Calculated properties

Calculations on B(C) in 3C-SiC (#216) (3C polytype, charge +1, spin 1, about C3v symmetry, nucleus: B with 4 Si at 1.93 to 2.02 Å, part of the defect and with the most spin) with DD-PBE0 on HSE06 geometries (remark: the ground state is unsure) yield an isotropic ¹¹B hyperfine coupling constant of 5.40 MHz, a ¹¹B anisotropic hyperfine constant b (A∥ = a + 2b) of -10.4 MHz, an e²qQ/h for ¹¹B of -2.01 MHz and a Voronoi spin population of the atom of 0.572 electrons.